DFT results

SnPb$_{2}$O$_{4}$ (P1), (001) biaxial strain, ε$_{∥}$ = +4.5%, ε$_{⊥}$ = 0 by r2SCAN+SOC → calculated band gap 2.1 eV
YAuSe$_{2}$ (C2/m) by hybrid DFT (HSE06) → calculated band gap 2.5 eV
Sc2Si3Ge (R-3m) by hybrid DFT (HSE06) → calculated band gap 0.0 eV
CaPbSeO6 (P312) by HISS+SOC → calculated band gap 4.4 eV
CuInGeS$_{4}$ (I-4), +1% equibiaxial strain in (100) by TASK → calculated band gap 2.0 eV
BaNiO2 (#63), sheared by +3.6% between the [001] and [010] axes by DFT (PBEsol) → calculated band gap 0.3 eV
Hf$_{2}$SnPtSe$_{8}$ (P3m1) by hybrid DFT (HSE06) → calculated band gap 0.7 eV
ZrTi$_{2}$ZnIn$_{2}$ (I4/mmm) by hybrid DFT (HSE06) → calculated band gap 0.0 eV
KLuO$_{2}$ (P6$_{3}$/mmc) by hybrid DFT (HSE06) → calculated band gap 5.4 eV
Na$_{4}$SeS (P4/mmm), 1:1 superlattice by PBEsol+SOC → calculated band gap 2.1 eV
Cu$_{4}$ZrTe$_{4}$ (I-42m) by hybrid DFT (HSE06) → calculated band gap 2.0 eV
CsRbHOCl (P1), +1.5% biaxial strain in the (001) plane by evGW0@r2SCAN → calculated band gap 6.0 eV
Bi$_{3}$SbSe$_{2}$Te$_{4}$ (R3m), under uniaxial strain of +0.75% in the [1-100] direction by DFT (LDA) → calculated band gap 0.4 eV
Hf$_{3}$In (Fmmm) by hybrid DFT (HSE06) → calculated band gap 0.0 eV
BeZn$_{3}$Te$_{4}$ (P-4m2) by hybrid DFT (HSE06) → calculated band gap 2.7 eV
RbInSbH (P3m1), lattice fixed to that of RbGaSbH by hybrid DFT (HSE06) → calculated band gap 1.9 eV
La$_{2}$InGe$_{3}$Al$_{4}$ (Amm2) by DFT (PBEsol) → calculated band gap 0.0 eV
CoNi$_{2}$Ag (R-3m) by PBEsol+SOC → calculated band gap 0.0 eV
Rb$_{4}$HCl$_{2}$Br (P2/m), lattice fixed to that of Cs$_{4}$HCl$_{2}$Br by hybrid DFT (HSE06) → calculated band gap 3.8 eV
Sr$_{2}$LuPO$_{6}$ (Fm-3m) by r2SCAN0 → calculated band gap 7.9 eV
Zn$_{2}$ScPd$_{2}$ (C2/m), lattice fixed to that of Mg$_{2}$ScPd$_{2}$ by HSE12 → calculated band gap 0.0 eV
La$_{2}$NiO$_{2}$ (I4/mmm) by DFT (r2SCAN) (remark: doubtful: the gap is so narrow that the bands may be crossed or inverted) → calculated band gap 0.1 eV
Cd$_{3}$HgSTe$_{3}$ (P3m1), under uniaxial strain of -1.5% in the [11-20] direction by hybrid DFT (HSE06) → calculated band gap 0.3 eV
tetragonal PtS, -0.8% equibiaxial strain in (110) by DFT (LDA) → calculated band gap 0.4 eV [experimental value: unstrained PtS (P42/mmc): band gap = 0.64 eV (thermal gap)]
Ga4NPSbAs (I-4) by hybrid DFT (HSE06) → calculated band gap 1.4 eV
Li$_{2}$GeS$_{3}$ (Cc) by M06-2X → calculated band gap 6.3 eV
In$_{3}$AlP$_{2}$As$_{2}$ (R3m) by r2SCAN+D4 → calculated band gap 1.0 eV
RbFeSe$_{2}$ (C2/c) by hybrid DFT (HSE06) → calculated band gap 2.2 eV
BCl$_{3}$ (P6$_{3}$/m) by HSE06+D3 → calculated band gap 6.2 eV
SC16 GaAs (Pa-3) by N12 → calculated band gap 0.0 eV [experimental value: GaAs (phase not stated): band gap = 1.42 eV (approximate, undoped)]
CeSH (P6$_{3}$/mmc), lattice fixed to that of CeSeH by DFT (PBEsol) → calculated band gap 0.0 eV
Hg$_{2}$Ge$_{2}$P$_{3}$Sb (C2), lattice fixed to that of Cd$_{2}$Ge$_{2}$P$_{3}$Sb by hybrid DFT (HSE06) → calculated band gap 0.3 eV